Q: What does HSE06 hybrid DFT give for substitutional Si on the Al site (Si_Al) in InAlSb₂ (P-4m2)?
A: The ε(0/+) − Ev is 1.19 eV and the Ec − ε(0/+) is 0.07 eV.

Task: estimate the r2SCAN+rVV10 with HSE06 band edges result for substitutional Zn on the In site (Zn_In) in zinc-blende indium phosphide.
Answer: ε(-/0) − Ev 0.04 eV and Ec − ε(-/0) 1.37 eV
In experiments on InP (F-43m), the defect level above the valence band is 0.043 eV (for Zn, shallow acceptor binding energy) and the defect level above the valence band is 0.046 eV (for Zn, acceptor).

Task: estimate the r2SCAN with HSE06 band edges result for substitutional C on the O site (C_O) in cristobalite-type boron arsenate (I-4) (remark: further charges may be stable).
Answer: ε(2-/0) − Ev 4.85 eV and Ec − ε(2-/0) 2.01 eV

Q: What does r2SCAN+rVV10 with HSE06 band edges give for Al vacancy in ZnAlSbTe (R3m) (remark: further charges may be stable)?
A: The ε(-/+) − Ev is 0.52 eV, the Ec − ε(-/+) is 1.53 eV, the ε(2-/-) − Ev is 0.54 eV, the Ec − ε(2-/-) is 1.51 eV, the ε(3-/2-) − Ev is 1.30 eV and the Ec − ε(3-/2-) is 0.75 eV.

Q: What does HSE06 hybrid DFT give for F vacancy in BaMgF4 (Cmc21) (site 4a at 0 0.48 0.35)?
A: The ε(0/+) − Ev is 7.72 eV, the Ec − ε(0/+) is 1.60 eV, the ε(-/0) − Ev is 7.84 eV and the Ec − ε(-/0) is 1.48 eV.

Task: estimate the HSE06 hybrid DFT result for substitutional Ni on the Cu site (Ni_Cu) in YCuSe₂ (C2/m).
Answer: ε(0/+) − Ev 0.22 eV, Ec − ε(0/+) 1.74 eV, ε(-/0) − Ev 1.71 eV and Ec − ε(-/0) 0.26 eV

Q: What does r2SCAN with HSE06 band edges give for a native La interstitial (Laᵢ) in La₃AlO₆ (Cmc2₁)?
A: The ε(2+/3+) − Ev is 4.18 eV, the Ec − ε(2+/3+) is 1.62 eV, the ε(+/2+) − Ev is 4.58 eV, the Ec − ε(+/2+) is 1.22 eV, the ε(0/+) − Ev is 4.77 eV and the Ec − ε(0/+) is 1.03 eV.

Task: estimate the r2SCAN+rVV10 with HSE06 band edges result for Br on Te's site in InGeTe3 (P-31m) (remark: further charges may be stable).
Answer: ε(-/+) − Ev 0.94 eV and Ec − ε(-/+) 0.11 eV

Task: estimate the HSE06 hybrid DFT result for substitutional Mg on the Dy site (Mg_Dy) in dysprosium iodate (P2₁/c) (remark: further charges may be stable; 4f levels left out).
Answer: ε(-/0) − Ev 0.85 eV and Ec − ε(-/0) 4.05 eV

Q: What does r2SCAN+rVV10 with HSE06 band edges give for Bi on N's site in Sr3BiN (Pm-3m)?
A: The ε(0/+) − Ev is 0.17 eV and the Ec − ε(0/+) is 0.75 eV.

Task: estimate the r2SCAN+rVV10 with HSE06 band edges result for a vacancy on the Cd sublattice (V_Cd) in Mg₃CdTe₄ (P-43m).
Answer: ε(2-/-) − Ev 1.43 eV and Ec − ε(2-/-) 1.33 eV

Q: What does PBE0 give for substitutional Ga on the Zr site complexed with substitutional Cl on the O site (Ga_Zr–Cl_O) in monoclinic zirconium dioxide (P2₁/c)?
A: The ε(2-/0) − Ev is 5.38 eV.

Task: estimate the DD-RSH-CAM result for H at an interstitial site (Hᵢ) in Ge₂SiO₆ (C2/c).
Answer: ε(-/+) − Ev 6.76 eV and Ec − ε(-/+) 2.28 eV

Task: estimate the r2SCAN with HSE06 band edges result for substitutional Mg on the Sc site (Mg_Sc) in yttrium scandate (P6₃cm).
Answer: ε(-/0) − Ev 1.00 eV and Ec − ε(-/0) 3.88 eV

Q: What does HSE06 hybrid DFT give for a vacancy on the P sublattice (V_P) in LaAs₂P₃ (P2₁/m) (Wyckoff position 2e at (0.28, 0.25, 0.93))?
A: The ε(-/0) − Ev is 0.02 eV and the Ec − ε(-/0) is 0.07 eV.

Task: estimate the DD-RSH-CAM result for F on Te's site in Mg2TeSe (Cm) (site 2a at 0.43 0 0.8).
Answer: ε(0/+) − Ev 2.95 eV, Ec − ε(0/+) 0.80 eV, ε(-/0) − Ev 2.96 eV and Ec − ε(-/0) 0.79 eV

Task: estimate the r2SCAN+rVV10 with HSE06 band edges result for interstitial Te in BaMgTe2 (Pnma) (remark: further charges may be stable).
Answer: ε(-/0) − Ev 1.63 eV, Ec − ε(-/0) 0.32 eV, ε(2-/-) − Ev 1.70 eV and Ec − ε(2-/-) 0.25 eV

Q: What does r2SCAN with HSE06 band edges give for a vacancy on the F sublattice (V_F) in silver hexafluorotitanate (P4₂/mnm) (Wyck. 4f, x/a = 0.25, y/b = 0.25, z/c = 0)?
A: The ε(0/+) − Ev is 3.02 eV, the Ec − ε(0/+) is 1.21 eV, the ε(-/0) − Ev is 3.09 eV and the Ec − ε(-/0) is 1.13 eV.

Task: estimate the r2SCAN with HSE06 band edges result for substitutional La on the Hg site (La_Hg) in HgBeS₂ (Pna2₁) (remark: further charges may be stable).
Answer: ε(-/+) − Ev 2.31 eV and Ec − ε(-/+) 0.26 eV

Task: estimate the DD-RSH-CAM result for Te on Zn's site in CdZnTe2 (P-4m2) (remark: further charges may be stable).
Answer: ε(+/2+) − Ev 0.22 eV, Ec − ε(+/2+) 2.03 eV, ε(0/+) − Ev 0.55 eV, Ec − ε(0/+) 1.70 eV, ε(2-/0) − Ev 1.48 eV and Ec − ε(2-/0) 0.77 eV

Q: What does HSE06 hybrid DFT give for a vacancy on the Cu sublattice (V_Cu) in Ag₂CuAsO₄ (P1)?
A: The ε(-/0) − Ev is 0.57 eV and the Ec − ε(-/0) is 0.53 eV.

Q: What does r2SCAN with HSE06 band edges give for substitutional P on the S site (P_S) in AgBS₂ (R3c) (18b position, fractional coordinates 0.13, 0.02, 0.12) (remark: further charges may be stable)?
A: The ε(-/0) − Ev is 0.74 eV and the Ec − ε(-/0) is 2.29 eV.

Q: What does HSE06 hybrid DFT give for a native O interstitial (Oᵢ) in ε-bismuth(III) oxide?
A: The ε(2-/-) − Ev is 1.32 eV and the Ec − ε(2-/-) is 1.95 eV.

Q: What does PBE0 give for a vacancy on the Mg sublattice complexed with substitutional Li on the Mg site (V_Mg–Li_Mg) in magnesium oxide (Fm-3m)?
A: The ε(-/0) − Ev is 1.64 eV, the ε(2-/-) − Ev is 1.72 eV and the ε(3-/2-) − Ev is 2.12 eV.